Calculated properties

DD-RSH-CAM with spin-orbit coupling gives LiCu$_{3}$S$_{2}$ (space group P$\bar{4}$m2) a calculated E$_{g}$^dir − E$_{g}$ (DD-RSH-CAM) of 0.00 eV. DD-RSH-CAM with spin-orbit coupling gives Sb$_{3}$AsO$_{6}$ (space group P$\bar{1}$) a calculated E$_{g}$^dir − E$_{g}$ (DD-RSH-CAM) of 0.01 eV. DD-RSH-CAM with spin-orbit coupling gives caesium hydride (space group P6$_{3}$/mmc) a calculated E$_{g}$^dir − E$_{g}$ (DD-RSH-CAM) of 0.00 eV. DD-RSH-CAM with spin-orbit coupling predicts that CsZnAs (space group P6$_{3}$/mmc) has a calculated E$_{g}$^dir − E$_{g}$ (DD-RSH-CAM) of 0.06 eV. DD-RSH-CAM with spin-orbit coupling predicts that magnesium germanium nitride (space group I$\bar{4}$2d) has a calculated E$_{g}$^dir − E$_{g}$ (DD-RSH-CAM) of 0.00 eV. DD-RSH-CAM with spin-orbit coupling predicts that defect chalcopyrite mercury indium selenide has a calculated E$_{g}$^dir − E$_{g}$ (DD-RSH-CAM) of 0.00 eV. DD-RSH-CAM with spin-orbit coupling gives Mg$_{9}$Se$_{8}$Br$_{2}$ (space group R$\bar{3}$m) a calculated E$_{g}$^dir − E$_{g}$ (DD-RSH-CAM) of 0.73 eV. DD-RSH-CAM with spin-orbit coupling predicts that chalcopyrite lithium indium ditelluride (space group I$\bar{4}$2d) has a calculated E$_{g}$^dir − E$_{g}$ (DD-RSH-CAM) of 0.00 eV. DD-RSH-CAM with spin-orbit coupling predicts that CdBr2F8 (space group P4/mcc) has a calculated E$_{g}$^dir − E$_{g}$ (DD-RSH-CAM) of 0.11 eV. DD-RSH-CAM with spin-orbit coupling gives BiAlTeO$_{6}$ (space group P$\bar{3}$1c) a calculated E$_{g}$^dir − E$_{g}$ (DD-RSH-CAM) of 0.21 eV.